Computed values

Compound, Symmetry, System, Functional, Remark, Mean electron mass [m_e], observed
tetragonal GaAl7N8, P4/mmm, -, PBEsol, -, 0.68, -
trigonal Cd3ZnSe4, P3m1, +4.5% uniaxial strain parallel to [11-20], PBEsol, -, 0.06, -
pyrophanite (MnTiO3), -, -, AM05, -, 2.29, -
orthorhombic GeSi4, Imma, -, PBE, -, 0.25, -
monoclinic Ge5Si9, C2, -, PBE, -, 0.28, -
InSbCl3I3, P3, -, PBE+D3(BJ), doubtful, 0.71, -
rhombohedral GaAlAsSb, R3m, -, PBEsol, -, 0.08, -
trigonal Ba2SrSi6N2O12, P3, P = 12 GPa, r²SCAN, -, 0.59, -
Sn2S3Se, Pm, "+3% biaxial strain in the (100) plane, other dimensions held", LDA, doubtful, 0.35, -
monoclinic Y3Sc2InN6, Cm, "(010) biaxial strain, ε = -1.5%", PBEsol, -, 0.32, -
monoclinic Sc5AlN6, C2/m, -, r²SCAN, doubtful, 0.29, -
BaCaZr2O6, Pmm2, -, PBEsol, -, 0.66, -
monoclinic TaNb2VO10, Pm, P = 4.5 GPa, PBE+U, -, 1.08, -
hexagonal GeO2, -, "(10-10) biaxial strain, ε = -1%", PBE, -, 0.42, -
monoclinic HfPtS4, P2/m, "(001) biaxial strain, ε = +1.6%", GLLB-SC, "doubtful: the k-points may have missed a band edge, or a crossing of bands", 0.46, -
corundum-type In2O3, -, "(10-10) biaxial strain, ε = -1%", PBE, -, 0.14, unstrained In2O3 (Ia-3): electron mass 0.3 m_e (density-of-states)
AuAlTi2O6, Pmm2, at 5 GPa, LDA+U, doubtful, 1.46, -
hexagonal SrIn2P2, P63/mmc, -, PBEsol, doubtful: the gap is so narrow that the bands may be inverted, 0.06, -
hexagonal KSrCO3F, P-6m2, -0.75% uniaxial strain parallel to [0001], r²SCAN, -, 0.61, -
orthorhombic HfZrO4, Pmmn, "(001) biaxial strain, ε = +1%", vdW-DF-cx, -, 0.88, -
trigonal In4Te2SeS, P3m1, "(0001) biaxial strain, ε = -0.75%", vdW-DF-C09, doubtful: the gap is so narrow that the bands may be inverted, 0.05, -
rhombohedral Al5PAs4, R3m, +1% biaxial (0001) strain at constant perpendicular cell length, vdW-DF-cx, -, 0.33, -
rhombohedral Zr3PtS8, R-3m, "(11-20) biaxial strain, ε = -3%", GFN1-xTB (tight binding), doubtful, 0.79, -
hexagonal SiO2, P6222, "(11-20) biaxial strain, ε = -2%", r2SCAN+D4, -, 0.53, "SiO2 (amorphous): electron mass 0.5 m_e (film, tunnelling effective mass, thermally grown thin oxide, Fowler-Nordheim tunnelling)"
orthorhombic HfZr3O8, Pmm2, +3% biaxial (001) strain at constant perpendicular cell length, vdW-DF-cx, -, 0.78, -
monoclinic Sc2AlGaO6, Cm, +2.4% biaxial (010) strain at constant perpendicular cell length, PBE, -, 0.52, -
trigonal ScYN2, P3m1, -, PBEsol, -, 0.68, -
Ga2SeS, P-6m2, -, PBE+D3(BJ), -, 0.16, -
tetragonal HfGeO4, I41/a, -1.5% uniaxial strain parallel to [100], RPBE, doubtful, 0.71, -
Sc2SeTe2, -, sheet, PBE, -, 0.56, -
orthorhombic TeF4, P212121, shear strain of +1.5% between the [001] and [010] directions, PBE+D3(BJ), -, 1.24, -
SnGeO4, P2/c, -, SCAN, -, 0.19, -